| compound | case | theory | remark | result |
|---|---|---|---|---|
| polar orthorhombic HfO$_{2}$ (space group 29) with a cation-site Ti fraction of 6.25% | (001) film, equibiaxial strain +2%, one SQS realization (Hf$_{30}$Ti$_{2}$O$_{64}$), lowest unconstrained path found for polarization switching in 32 f.u. | GGA-PBEsol | not checked against measurements; the path passes a structure below both polar states; its saddle is one of uniform reversal | switching barrier 5.5 meV per formula unit |
| wurtzite Al0.67Sc0.33N with C on 2.08% of the anion sites and O on 2.08% of the anion sites | stress-free, one quasi-random Al32Sc16CN46O cell, lowest unconstrained path found for polarization reversal in 48 formula units | r2SCAN meta-GGA | not checked against measurements | switching barrier 63.7 meV per formula unit |
| Sr,W-codoped polar orthorhombic HfO$_{2}$ (Pca2₁) with 3.12% Sr and 3.12% W on the cation sites | stress-free boundary conditions, one quasirandom Hf$_{30}$SrWO$_{64}$ simulation cell, whole-cell polarization switching that swaps polar and spacer layers | HSE06 on r²SCAN+rVV10 geometries | not checked against measurements; may be too low, as this method's own top may lie elsewhere; another path to the same state is lower | switching barrier 27.9 meV per formula unit |
| polar orthorhombic (Pca21) HfO$_{2}$ with N on 3.12% of the anion sites and F on 3.12% of the anion sites | stress-free Hf$_{32}$O$_{60}$N$_{2}$F$_{2}$ supercell, uniform polarization switching through the Pbcm phase, oxygen passing through the cation planes | DFT-LDA | not checked against measurements | switching barrier 161.7 meV per formula unit; energy of the reversed state relative to the start, with the dopants left in place 11.2 meV per formula unit; spontaneous polarization (half the charge switched along c) 66.4 μC/cm² |